Computed values

[r²SCAN] orthorhombic ordered Zr0.25Ti0.75N (space group Cmmm): bulk elastic modulus = 282 GPa
[HSEsol] monoclinic ordered Sr0.25Ca0.75NiS2O8 (space group C2): mean atomic volume = 12.0 A^3/atom
[r²SCAN] rhombohedral Al2MgS4 (space group R-3m): shear modulus μ = 19 GPa, E = 47 GPa
[r²SCAN] (01-12)-oriented rhombohedral Al7BCu8O16 surface (space group R-3m): surface energy γ = 0.55 J/m²
[r2SCAN+rVV10] K2SnBr6 (space group P21/c): mean atomic volume = 32.0 A^3/atom
[optB86b-vdW] CaSn3Te4 (space group Pm-3m): formation energy from the elements = -0.65 eV atom⁻¹
[HSE06] orthorhombic MnO4Zn2 (space group Pbam): calculated min. direct gap = 3.44 eV
[r²SCAN] tetragonal AgBHg2Se4 (space group I-4): magnetization M = 0.00 Bohr magnetons per atom
[r²SCAN] rock-salt LaN (space group Fm-3m): formation energy from the elements = -1.53 eV atom⁻¹ [experimental value: formation enthalpy = -72 kcal/mol (NaCl type)]
[r²SCAN] monoclinic FeSe2Tl (space group C2/m): magnetization M = 0.00 Bohr magnetons per atom
[r2SCAN+rVV10] Sc5Hf5Ge6 (space group Amm2) (remark: 41% if the elements aren't told apart): percentage of total facet area from the dominant form in the equilibrium morphology = 29 %
[r²SCAN] monoclinic HfN6Ta3 (space group P21/m): calculated density = 12.30 g cm⁻³, E_hull (compound itself excluded from the hull) = 41 meV/atom, cohesive energy of the solid = 7.26 eV atom⁻¹, DOS at the Fermi level = 0.21 per eV per atom
[r²SCAN] monoclinic Hf6N5 (space group C2/m): formation energy from the elements = -1.74 eV atom⁻¹
[learned potential, on a structure that it relaxed and DFT didn't] (10-11)-oriented trigonal Ir2LaO6 surface (space group P-31m), slab: large: MLIP adsorption energy of H (MLIP-relaxed structure, no DFT relaxation) = -1.39 eV
[r²SCAN] tetragonal GaLiNi2 (space group I4/mmm): calculated Eg = 0.00 eV
[r²SCAN] orthorhombic Co2CuY2 (space group Immm): magnetization M = 0.00 Bohr magnetons per atom
[r²SCAN] (1 0 -1)-oriented monoclinic C2Nb2Ti surface (space group C2/c) (remark: on (10−1), with the saddle 0.97 eV below the gas): energy barrier for dissociating gaseous H2O on the surface (r²SCAN) = 0.00 eV
[HSE06] orthorhombic B2MgO4 (space group Pbcn): calculated min. direct gap = 7.39 eV
[r²SCAN] spinel MnO2: bulk elastic modulus = 116 GPa [experimental value: MnO2 (pyrolusite, P42/mnm): bulk modulus = 260 GPa (isothermal)]
[r2SCAN, against HSE06's band edges] orthorhombic Cd2S3Zn (space group Imm2), Li incorporated on the Cd sublattice (LiCd): donor level below the CBM = 2.09 eV, acceptor level above the VBM = 0.27 eV, depth of the defect's deepest level from the nearer band edge = 0.27 eV
[PBEsol] rhombohedral N8Sc5Zr3 (space group R-3m): formation energy from the elements = -2.07 eV atom⁻¹
[r²SCAN] monoclinic La2O9Ti3 (space group C2/m): calculated density = 5.37 g cm⁻³, E_hull (compound itself excluded from the hull) = 31 meV/atom, cohesive energy of the solid = 6.94 eV atom⁻¹
[r²SCAN] (1 1 0)-oriented cubic O7Pb2Y2 surface (space group Fd-3m): surface energy γ = 1.08 J/m²
[HSE06] monoclinic Ag2MgS4Si (space group Pc): mean atomic volume = 21.9 A^3/atom
[DD-r2SCANH with spin-orbit coupling] defect chalcopyrite ZnGa2Se4 (space group I-4): calculated Eg = 2.78 eV [experimental value: band gap = 2.2 eV (defect chalcopyrite, 298 K, approximate)]
[r2SCANh] cubic perovskite O3PbZr: calculated min. direct gap = 3.52 eV, calculated density = 8.05 g cm⁻³, E_hull (compound itself excluded from the hull) = 100 meV/atom [experimental value: density = 7.9826 g/cm³ (cubic perovskite, 520 K, X-ray density from lattice constant)]
[r²SCAN] tetragonal CuGaSe3Zn (space group I-42d): calculated density = 5.45 g cm⁻³, E_hull (compound itself excluded from the hull) = 5 meV/atom, cohesive energy of the solid = 3.29 eV atom⁻¹
[r²SCAN] trigonal Ga4O7Rb2 (space group P-31m): shear modulus μ = 75 GPa, E = 191 GPa
[r²SCAN] tetragonal GaNi31 (space group I4/mmm): calculated density = 9.25 g cm⁻³, E_hull (compound itself excluded from the hull) = 9 meV/atom, cohesive energy of the solid = 4.62 eV atom⁻¹, DOS at the Fermi level = 1.23 per eV per atom
[r²SCAN] orthorhombic La4Pd3Sn (space group Pmm2), Si in an interstitial position (Si_i): total magnetic moment of the cell with one extra Si atom relative to the pristine cell = 0.00 μ_B
[DD-RSH-CAM, as a correction to r2SCAN] InAlSb2 (space group P-4m2), (100) surface: depth of the DD-RSH-CAM conduction band minimum below the vacuum level = 3.70 eV, ionisation energy of the most stable surface (DD-RSH-CAM) = 4.98 eV
[r²SCAN] Hg2Nb2O7 (space group Fd-3m), (110) surface: χ (semilocal DFT) = 4.33 eV, semilocal IP = 5.37 eV